{"compound": "dissociative electron ionisation of an isolated InF3 molecule giving neutral InF2, F⁺ and 2 outgoing electrons", "method": "r²SCAN-D4//ωB97X-D3(BJ)", "remark": "not checked against measurements", "thermochemical threshold energy at 0 K [eV]": 21.80}